DFT results

[RPBE + harmonic transition-state theory on rescaled r2SCAN geometries and vibrations] tungsten (W) (Im-3m, cubic), migration of the S interstitial (remark: not checked against measurements; the barrier differs much at the rougher settings that chose the path; most of the impurity would be trapped at vacancies, so a measured diffusivity would be lower): log10 diffusivity (m²/s, T = 100 °C) = -9.6, log10 diffusivity (m²/s, T = 400 °C) = -8.5, log10 diffusivity (m²/s, T = 800 °C) = -8.0, activation energy for diffusion from the Arrhenius slope at 400 °C = 0.19 eV, log₁₀ of the diffusivity prefactor in m²/s at 400 °C = -7.1
[DD-RSH-CAM] cubic yttrium(III) oxide, P substituting for Y, Wyckoff position 24d, coordinated by 6 O at an average distance of 2.28 Å (remark: the host's gap may be too wide): (+2/0) CTL above the VBM = 4.99 eV, (+2/0) CTL below the CBM = 2.09 eV
[rev-vdW-DF2] a vacancy of Se beside a vacancy of Se in the same plane in free-standing monolayer InSe (remark: not checked against measurements): charge-neutral formation energy relative to the elemental solid of Se = 4.01 eV, E_f (q = 0, In-rich) = 2.23 eV, E_f (q = 0, Se-rich) = 4.01 eV
[r2SCAN meta-GGA] W at the (11-21)[1-100] symmetric tilt boundary in hexagonal close-packed Ru, substituted for Ru, areal solute concentration 2.39 atoms/nm²: closest W-Ru approach = 2.53 Å, Bader charge of the W solute = 0.92 e, grain boundary expansion relative to the clean boundary, measured along the boundary normal = 0.02 Å